Calculated properties

| Compound | Symmetry | Theory | Energy of mixing from CsRbMgCdSb2 and CsKMgCdSb2 in the Pmm2 structure [meV/atom] | Hole mass (harmonic mean over directions) [m_e] |
|---|---|---|---|---|
| Cs2KRbMg2Cd2Sb4 | Fmm2 | hybrid DFT (HSE06) | -0.025 | 0.398 |